First-principles data

Within scalar-relativistic LDA, an isolated pair of neutral N and Ta atoms (lowest electronic state found, classical scattering by the repulsive part of the potential, by centre-of-mass energy) (remark: not checked against measurements) is found to have a momentum transfer cross-section σmt at a collision energy of 100 eV of 2.59 Å², a momentum transfer cross-section σmt at a collision energy of 300 eV of 1.63 Å², a momentum transfer cross-section σmt at a collision energy of 1000 eV of 0.845 Å² and a momentum transfer cross-section σmt at a collision energy of 3000 eV of 0.405 Å². an isolated pair of neutral He and Ta atoms (lowest electronic state found, classical scattering by the repulsive part of the potential, by centre-of-mass energy) was studied in scalar-relativistic ωB97M-V (remark: not checked against measurements), where its momentum transfer cross-section σmt at a collision energy of 100 eV equals 1.73 Å², its momentum transfer cross-section σmt at a collision energy of 300 eV equals 0.897 Å², its momentum transfer cross-section σmt at a collision energy of 1000 eV equals 0.385 Å² and its momentum transfer cross-section σmt at a collision energy of 3000 eV equals 0.155 Å². the Cu + Y system (two neutral atoms in free space) (CM-frame energies, classical scattering off the repulsive wall of the lowest electronic state found) was studied in scalar-relativistic CCSD(T) (remark: not checked against measurements; less sure, as one determinant describes the pair poorly), where its momentum transfer cross-section σmt at a collision energy of 100 eV equals 3.84 Å², its momentum transfer cross-section σmt at a collision energy of 300 eV equals 2.41 Å², its momentum transfer cross-section σmt at a collision energy of 1000 eV equals 1.37 Å² and its momentum transfer cross-section σmt at a collision energy of 3000 eV equals 0.727 Å². Within scalar-relativistic Hartree-Fock, the In + I system (two neutral atoms in free space) (CM-frame energies, classical scattering off the repulsive wall of the lowest electronic state found) (remark: not checked against measurements) is found to have a momentum transfer cross-section σmt at a collision energy of 100 eV of 5.75 Å², a momentum transfer cross-section σmt at a collision energy of 300 eV of 3.71 Å², a momentum transfer cross-section σmt at a collision energy of 1000 eV of 2.11 Å² and a momentum transfer cross-section σmt at a collision energy of 3000 eV of 1.13 Å². the N + Ti system (two neutral atoms in free space) (CM-frame energies, classical scattering off the repulsive wall of the lowest electronic state found) was studied in scalar-relativistic ωB97M-V (remark: not checked against measurements), where its momentum transfer cross-section σmt at a collision energy of 100 eV equals 1.93 Å², its momentum transfer cross-section σmt at a collision energy of 300 eV equals 1.15 Å², its momentum transfer cross-section σmt at a collision energy of 1000 eV equals 0.527 Å² and its momentum transfer cross-section σmt at a collision energy of 3000 eV equals 0.211 Å². an isolated pair of neutral La and Au atoms (lowest electronic state found, classical scattering by the repulsive part of the potential, by centre-of-mass energy) was studied in scalar-relativistic r2SCAN (remark: not checked against measurements), where its momentum transfer cross-section σmt at a collision energy of 100 eV equals 5.66 Å², its momentum transfer cross-section σmt at a collision energy of 300 eV equals 3.82 Å², its momentum transfer cross-section σmt at a collision energy of 1000 eV equals 2.28 Å² and its momentum transfer cross-section σmt at a collision energy of 3000 eV equals 1.29 Å². Within scalar-relativistic MP2, the Li + Nb system (two neutral atoms in free space) (CM-frame energies, classical scattering off the repulsive wall of the lowest electronic state found) (remark: not checked against measurements) is found to have a momentum transfer cross-section σmt at a collision energy of 100 eV of 1.98 Å², a momentum transfer cross-section σmt at a collision energy of 300 eV of 1.02 Å², a momentum transfer cross-section σmt at a collision energy of 1000 eV of 0.438 Å² and a momentum transfer cross-section σmt at a collision energy of 3000 eV of 0.163 Å². an isolated pair of neutral V and Pd atoms (lowest electronic state found, classical scattering by the repulsive part of the potential, by centre-of-mass energy) was studied in scalar-relativistic LDA (remark: not checked against measurements), where its momentum transfer cross-section σmt at a collision energy of 100 eV equals 3.74 Å², its momentum transfer cross-section σmt at a collision energy of 300 eV equals 2.41 Å², its momentum transfer cross-section σmt at a collision energy of 1000 eV equals 1.36 Å² and its momentum transfer cross-section σmt at a collision energy of 3000 eV equals 0.710 Å². Within scalar-relativistic Hartree-Fock, the H + Al system (two neutral atoms in free space) (CM-frame energies, classical scattering off the repulsive wall of the lowest electronic state found) (remark: not checked against measurements) is found to have a momentum transfer cross-section σmt at a collision energy of 100 eV of 0.651 Å², a momentum transfer cross-section σmt at a collision energy of 300 eV of 0.227 Å² and a momentum transfer cross-section σmt at a collision energy of 1000 eV of 0.0632 Å². the P + Cs system (two neutral atoms in free space) (CM-frame energies, classical scattering off the repulsive wall of the lowest electronic state found) was studied in scalar-relativistic LDA (remark: not checked against measurements), where its momentum transfer cross-section σmt at a collision energy of 100 eV equals 4.67 Å², its momentum transfer cross-section σmt at a collision energy of 300 eV equals 2.72 Å², its momentum transfer cross-section σmt at a collision energy of 1000 eV equals 1.33 Å² and its momentum transfer cross-section σmt at a collision energy of 3000 eV equals 0.631 Å². the S + Ca system (two neutral atoms in free space) (CM-frame energies, classical scattering off the repulsive wall of the lowest electronic state found) was studied in scalar-relativistic LDA (remark: not checked against measurements), where its momentum transfer cross-section σmt at a collision energy of 100 eV equals 3.31 Å², its momentum transfer cross-section σmt at a collision energy of 300 eV equals 1.94 Å², its momentum transfer cross-section σmt at a collision energy of 1000 eV equals 0.860 Å² and its momentum transfer cross-section σmt at a collision energy of 3000 eV equals 0.375 Å². Within scalar-relativistic LDA, the N + Y system (two neutral atoms in free space) (CM-frame energies, classical scattering off the repulsive wall of the lowest electronic state found) (remark: not checked against measurements) is found to have a momentum transfer cross-section σmt at a collision energy of 100 eV of 2.50 Å², a momentum transfer cross-section σmt at a collision energy of 300 eV of 1.52 Å², a momentum transfer cross-section σmt at a collision energy of 1000 eV of 0.720 Å² and a momentum transfer cross-section σmt at a collision energy of 3000 eV of 0.317 Å². the Al + Ru system (two neutral atoms in free space) (CM-frame energies, classical scattering off the repulsive wall of the lowest electronic state found) was studied in scalar-relativistic MP2 (remark: not checked against measurements), where its momentum transfer cross-section σmt at a collision energy of 100 eV equals 3.58 Å². Within scalar-relativistic r2SCAN, the Sc + Rh system (two neutral atoms in free space) (CM-frame energies, classical scattering off the repulsive wall of the lowest electronic state found) (remark: not checked against measurements) is found to have a momentum transfer cross-section σmt at a collision energy of 100 eV of 3.65 Å², a momentum transfer cross-section σmt at a collision energy of 300 eV of 2.37 Å², a momentum transfer cross-section σmt at a collision energy of 1000 eV of 1.34 Å² and a momentum transfer cross-section σmt at a collision energy of 3000 eV of 0.679 Å². the K + Os system (two neutral atoms in free space) (CM-frame energies, classical scattering off the repulsive wall of the lowest electronic state found) was studied in scalar-relativistic MP2 (remark: not checked against measurements), where its momentum transfer cross-section σmt at a collision energy of 100 eV equals 4.14 Å², its momentum transfer cross-section σmt at a collision energy of 300 eV equals 2.63 Å² and its momentum transfer cross-section σmt at a collision energy of 1000 eV equals 1.46 Å². the Ar + Pd system (two neutral atoms in free space) (CM-frame energies, classical scattering off the repulsive wall of the lowest electronic state found) was studied in scalar-relativistic MP2 (remark: not checked against measurements), where its momentum transfer cross-section σmt at a collision energy of 100 eV equals 3.86 Å², its momentum transfer cross-section σmt at a collision energy of 300 eV equals 2.40 Å², its momentum transfer cross-section σmt at a collision energy of 1000 eV equals 1.31 Å² and its momentum transfer cross-section σmt at a collision energy of 3000 eV equals 0.639 Å².